{"formula": "La4PSe2S", "sg": "I4/mmm", "xc": "LDA", "remark": "doubtful: it includes the strain energy of another functional's geometry", "energy relative to the composition-weighted average of La4PSe3 and La4PS3 in their I4/mmm forms [meV per atom]": 12.56}